Within optB88-vdW//rev-vdW-DF2, Rh(CH2CHCH2)(CO)2 adsorbed on Rh(211) precovered with 7.5 NH per nm² (1.07 nm² cell) (remark: the same calculation in rev-vdW-DF2 missed its lab check on clean surfaces; the layer rearranges into a higher form than its reference, and a lower one may exist) is found to have an E_ads (negative if bound) of -2.15 eV and a change in E_ads with respect to the pristine surface (positive = less strongly bound) of 2.02 eV. MgCp2 adsorbed on hydroxylated α-Al2O3(0001), with 15.3 bridging OH per nm² (coverage 0.73 per nm², intact) was studied in rev-vdW-DF2//r²SCAN+rVV10 (remark: not checked against measurements; partly dissociated, with a bond stretched by over 18%), where its adsorption energy E_ads (negative = exothermic) equals -1.12 eV. Within RPBE//rev-vdW-DF2, AlH3 on Al-terminated NiAl(100) (remark: the same calculation in rev-vdW-DF2 missed its lab check) is found to have an E_ads (negative if bound) of -2.38 eV and an E_f relative to Al(s) and H2(g) of -1.09 eV. Within optB88-vdW//rev-vdW-DF2, CH3CCH adsorbed on the Ir(100) surface (remark: the same calculation in rev-vdW-DF2 missed its lab check) is found to have an E_ads (negative if bound) of -3.55 eV and a formation energy ΔEf with respect to gaseous CH4 and H2 of 1.22 eV. AlHI2 adsorbed on Al-terminated Ni2Al3(10-11) was studied in rev-vdW-DF2 (remark: this method missed its lab check), where its E_ads (negative if bound) equals -2.71 eV and its formation energy relative to Al(s), HI(g) and H2(g) equals -4.13 eV. cyclo[C(CH3)(SiI3)CHCHCHCH] adsorbed on Si-terminated ZrSi2(021) (axes c < a < b) was studied in optB88-vdW//rev-vdW-DF2 (remark: the same calculation in rev-vdW-DF2 missed its lab check), where its E_ads (negative if bound) equals -1.31 eV and its energy of formation from CH4(g), SiH4(g), HI(g) and H2(g) equals 2.97 eV. Si3H8 adsorbed on Si-terminated PtSi(011) (axes b < a < c) precovered with 4.4 PF3 per nm² (lateral cell area: 1.58 nm²) was studied in r²SCAN+rVV10//rev-vdW-DF2 (remark: the same calculation in rev-vdW-DF2 missed its lab check on clean surfaces; the layer has a lower arrangement that the search missed; the search may have missed a lower arrangement of the layer), where its E_ads (negative if bound) equals -0.47 eV and its change in E_ads with respect to the pristine surface (positive = less strongly bound) equals 0.04 eV. RuF4 adsorbed on the Al/Ru-terminated RuAl(110) surface was studied in rev-vdW-DF2 (remark: this method missed its lab check; some starts fell apart, so it may be short-lived), where its E_ads (negative if bound) equals -5.24 eV and its formation energy relative to Ru(s), HF(g) and H2(g) equals -1.17 eV. HBr on an initially clean, non-crystalline HfO2 surface (molecularly adsorbed at 0.84 per nm²) was studied in r²SCAN+rVV10 (remark: not checked against measurements; one small patch, and a learned potential made the glass; at best metastable, as a reacted form is lower in r2SCAN+rVV10), where its adsorption energy E_ads (negative = exothermic) equals -0.61 eV. Within RPBE//rev-vdW-DF2, Si3H8 adsorbed on Si-terminated IrSi(011) (axes b < a < c) precovered with 2.5 CH2CHCH2 per nm² (1.57 nm² cell) (remark: the same calculation in rev-vdW-DF2 missed its lab check on clean surfaces; it may split as it lands) is found to have an E_ads (negative if bound) of 0.34 eV. Within rev-vdW-DF2//r²SCAN+rVV10, SiH2(NHtBu)2 adsorbed on hydroxylated β-Ga2O3(010), with 5.8 terminal OH and 5.8 bridging OH per nm² (molecularly adsorbed at 0.49 per nm²) (remark: not checked against measurements) is found to have an adsorption energy E_ads (negative = exothermic) of -0.95 eV. Within r²SCAN+rVV10//rev-vdW-DF2, SiH3Cl adsorbed on Ni/Si-terminated NiSi(111) precovered with 1.7 CH2CHCH2 per nm² (1.16 nm² cell) (remark: the same calculation in rev-vdW-DF2 missed its lab check on clean surfaces) is found to have an E_ads (negative if bound) of -0.63 eV.